First-principles data

Al(dmap)(CH3)2 adsorbed on Cu(111), dmap: 1-dimethylamino-2-propoxide by rev-vdW-DF2 (remark: this method missed its lab check on binding energies) → harmonic free energy of adsorption at 10 Pa (200 °C) 0.42 eV, harmonic free energy of adsorption at 10 Pa (300 °C) 0.70 eV, harmonic free energy of adsorption at 10 Pa (400 °C) 0.98 eV
amorphous In-Ga-Zn oxide (In:Ga:Zn = 2:2:1), Ga atom (bonded to 4 O at 1.80 to 1.84 Å), defect-free, quenched sample 4 by HSE06 on r2SCAN geometries (remark: such values missed their lab check; a learned potential made the glass) → quadrupole coupling C_Q of ⁷¹Ga 13.9 MHz
beta-gallium(III) oxide in C2/m, monoclinic, Si dopant on a Ga site paired with a C dopant on an O site, most stable configuration of each charge state by DD-r2SCAN (remark: the pair may not be bound; not checked against measurements) → transition level above valence band (+1/0) 3.50 eV, pressure coefficient of the transition level's height above the valence band (+1/0) -2 meV/GPa, pressure coefficient of the transition level's depth below the conduction band (+1/0) 47 meV/GPa
germanium dangling bond with two Si back-bonds and one Ge back-bond near the SiO2/Si0.5Ge0.5(001) interface, Si0.5Ge0.5 relaxed, depth in Si0.5Ge0.5 = 0.9 Å, relative to interface 1 by HISS (remark: one site in one model; shallow levels aren't counted) → stable charge with the Fermi level at the VBM of Si0.5Ge0.5 0.00 e, stable charge with the Fermi level at the CBM of Si0.5Ge0.5 -1 e
V_O + N near the interface of a-Al2O3 on a-In3GaZn2O8, within non-crystalline Al2O3, 0.4 Å from interface no. 1 by DFT (r2SCAN) (remark: one site in one model; a lower structure may be missing; not checked against measurements) → binding energy (positive if bound) relative to a free N atom (charge +2 before and after) 0.90 eV, binding energy (positive if bound) relative to a free N atom (Fermi level at the VBM of amorphous In3GaZn2O8) 0.90 eV, binding energy (positive if bound) relative to a free N atom (Fermi level at mid-gap of amorphous In3GaZn2O8) 0.91 eV, binding energy (positive if bound) relative to a free N atom (Fermi level at the CBM of amorphous In3GaZn2O8) 2.57 eV
clean (100)-oriented TiN surface, reaction [C4H7O]* + Ru(chd)(CO)3 → [C4H7O]Ru(chd)(CO)2* + CO (Ru(chd)(CO)3 = tricarbonyl(1,3-cyclohexadiene)ruthenium) at a full inhibitor layer of butanal (bound by butanal → C4H7O* + ½ H2; 5.6 per nm²), less one molecule per cell,, 1.78 nm² of surface per supercell by rev-vdW-DF2//r2SCAN+rVV10 (remark: not checked against measurements) → transition-state energy (relative to the separated reactants) 2.30 eV, reaction energy (from the separated reactants to the adsorbed products) 1.31 eV, reaction energy (from the separated reactants to the separated products) 1.39 eV
gaseous Ir(EtCp)(CO)2, name: dicarbonyl(ethylcyclopentadienyl)iridium by ωB97M-V without VV10//ωB97X-D3(BJ) (remark: not checked against measurements) → mean static electronic polarizability 20.9 Å³
amorphous HfO2 and amorphous SiO2 between TiN(001) electrodes with 1.7 more O per nm², Ti atom (bonded to 6 N at 1.89 to 2.28 Å; bonded to the added N; in the electrode's outer plane against the amorphous HfO2) at N on O's site (2.0 Å into the amorphous HfO2 from the electrode's outer plane) in a stack by r2SCAN ΔSCF (remark: atoms' shifts narrowly missed their lab check; one small model of the interface) → core-level Ti 2p3/2 binding energy (from the Fermi level, calibrated to one measured line) 455.73 eV, core-level Ti 2p binding-energy shift (relative to the mean line inside the electrode without the defect) 0.60 eV
reaction of Rh(acac)2* with O* to form Rh(CH3C(O)CHC(CH2)O)(acac)* and OH* on the Rh(111) surface, acac: acetylacetonate by rev-vdW-DF2 (remark: this method puts whole depositions too far uphill) → reaction energy (each species adsorbed separately) -0.13 eV
HfO2:Y (12.5 cat%) in the monoclinic P21/c phase with compensating V_O on 3.12% of sites, cell and ions relaxed to zero stress, single Hf28Y4O62 SQS cell by DFT (r2SCAN) → shortest edge of the pseudocubic cell 5.162 Å, middle edge of the pseudocubic cell 5.202 Å, longest edge of the pseudocubic cell 5.322 Å
wurtzite ZnO with Li on 16.7% of the cation sites and B on 16.7% of the cation sites, stress-free, one quasi-random Zn32Li8B8O48 cell by DFT (LDA) (remark: not checked against measurements) → static permittivity perpendicular to c (at fixed strain) 9.17, static permittivity along c (at fixed strain) 10.36
Al2O3 on Si(001) with an interfacial SiO2 layer, mean line of the regular O atoms inside the amorphous Al2O3 in a stack by PBEsol on HSE06 geometries (remark: one small model of the interface) → standard deviation over atoms of the initial-state O 1s shift 0.40 eV
rutile TiO2 supercell (16 formula units) containing 1 oxygen vacancy and 1 Mg substituting for Ti, clamped single-domain crystal at 0 K, lowest-energy atomic arrangement found, optimized at zero stress, space group Cm, referred to ideal rutile axes a ≤ b by DFT-PBEsol (remark: the same calculation in r2SCAN+rVV10 missed its lab check; the cell is polar, so this may be a frozen ferroelectric's response; undoped rutile TiO2 comes out much too soft) → permittivity between fields of ±1 MV/cm (along b) 170, polarization induced by 1 MV/cm (along b, in the stiffer sense) 14.06 μC/cm², energy density stored at 1 MV/cm (along b, in the stiffer sense) 6.36 J/cm³, polarization induced by 1 MV/cm (along b, in the softer sense) 15.92 μC/cm², energy density stored at 1 MV/cm (along b, in the softer sense) 7.44 J/cm³
reaction Mo(CH2CHCH2)Cp(CO)2* + O* → Mo(CH2CCH2)Cp(CO)2* + OH* on Mo(321) by r2SCAN+rVV10//rev-vdW-DF2 (remark: the same calculation in rev-vdW-DF2 missed its lab check; the barrier may be far too high, as the path may not begin at the reactant's lowest pose; only an estimate, as no saddle converged) → activation barrier from the separately adsorbed reactants 1.93 eV
cubic indium(III) phosphide in F-43m, cubic, Sb dopant on a P site, μ_i = μ_i(pure element) for every species by r2SCAN+rVV10 with HSE06 band edges (remark: not checked against measurements) → formation energy with Fermi level in mid gap 0.67 eV, most stable charge with Fermi level in mid gap 0.00 e
beta-Si3N4 in P63/m, Sb on N's site, charge -1, spin 1/2, on the N site with 3 Si at a mean 1.74 Å, about Cs symmetry, nucleus: N with 3 Si at 1.76 to 1.77 Å, 2.36 Å from the atom with the most spin by hybrid DFT (HSE06) (remark: this charge is never the stable one) → isotropic ¹⁴N hyperfine coupling a 5.76 MHz, axial ¹⁴N hyperfine coupling b (A∥ = a + 2b) 1.54 MHz, quadrupole coupling eQVzz/h of ¹⁴N -1.55 MHz, field-gradient asymmetry η 0.22, net spin on the atom (in its Voronoi cell) 0.042 electrons, net s spin on the atom (in its PAW sphere) 0.002 electrons
cubic scandia, H interstitial, most stable configuration on the diffusion path by hybrid DFT (HSE06) (remark: not checked against measurements) → relaxation volume (charge +1, Fermi level at the valence band top) 2.6 Å³, relaxation volume (charge +1, Fermi level at the conduction band bottom) 3.9 Å³
solid Sc(C8H17N2)3 (C8H17N2 has SMILES CC[N-]C(C)=NC(C)(C)C), molecular crystal, P21/c symmetry, primitive-cell Z = 4, hypothetical structure with the Gd analogue as template by rev-vdW-DF2 → mean Sc-N bond length 2.227 Å, shortest intermolecular H-H contact 2.04 Å, shortest intermolecular C-H contact 2.75 Å, shortest intermolecular N-H contact 2.81 Å
an isolated pair of neutral H and Cs atoms, lowest electronic state found, relative to the separate atoms by scalar-relativistic Hartree-Fock (remark: not checked against measurements) → interaction energy (1.2 Å apart) 9.212 eV, interaction energy (1.3 Å apart) 6.894 eV, interaction energy (1.4 Å apart) 4.928 eV, interaction energy (1.5 Å apart) 3.453 eV, interaction energy (1.6 Å apart) 2.324 eV, interaction energy (1.8 Å apart) 0.776 eV
OH-terminated amorphous SiO2 (4.1 OH nm⁻²), reaction ethanedithiol → C2H5S2* + H* (by S-H scission, opening one of the surface's Si-O bonds; ethanedithiol = 1,2-ethanedithiol), 1.45 nm² of surface per supercell by optB88-vdW//r2SCAN+rVV10 (remark: r2SCAN+rVV10 missed its lab check on barriers; one patch of a glass that a learned potential made; the slab has a lower form) → activation barrier (from the adsorbed state) 1.55 eV, transition-state energy (relative to the separated reactants) 0.47 eV
wurtzite gallium(III) nitride, As dopant on a Ga site by DFT (r2SCAN) (remark: this charge state isn't settled) → distance from the As atom to its nearest neighbour, N (charge 0) 1.94 Å, displacement of the As atom from the lattice site (charge 0) 0.01 Å
single Re atom on suspended 1H-MoS2 monolayer with a 21.8° 5-7 tilt grain boundary having Mo-Mo bonds, relaxed adsorbed position, 120 atoms per periodic cell of the sheet by HSE06+rVV10 on r2SCAN+rVV10 geometries (remark: the cell has a second, opposite boundary) → highest filled level relative to the vacuum (on the atom's side) -5.74 eV, lowest empty level relative to the vacuum (on the atom's side) -5.05 eV
a free-standing (100) film of 6 cation layers cut from non-polar orthorhombic (Pbcn) HfO2, indexed on a 4.9 × 5.7 × 5.2 Å cell, at -3% biaxial strain, bare by r2SCAN+rVV10 (remark: not checked against measurements; the film left that phase as it relaxed, and what it became depends on the search) → spacing between cation layers 1 and 2 (counted from the surface, mean of both faces) 2.206 Å, spacing between cation layers 2 and 3 (counted from the surface, mean of both faces) 2.761 Å, spacing between cation layers 3 and 4 (counted from the surface, mean of both faces) 2.246 Å
wurtzite aluminum nitride, O dopant on a N site paired with a C dopant on a N site, most stable configuration of each charge state by hybrid DFT (HSE06) (remark: the pair may not be bound; not checked against measurements) → relaxation volume (charge +2, Fermi level at the valence band top) 4.3 Å³, relaxation volume (charge +2, Fermi level at the conduction band bottom) 18.2 Å³, slope of the formation energy with tensile biaxial strain in the (001) plane (charge +2, Fermi level at the valence band top) 74 meV/%, slope of the formation energy with tensile strain under uniaxial stress along [100] (charge +2, Fermi level at the valence band top, minimum over orientations) 2 meV/%, slope of the formation energy with tensile strain under uniaxial stress along [100] (charge +2, Fermi level at the valence band top, maximum over orientations) 65 meV/%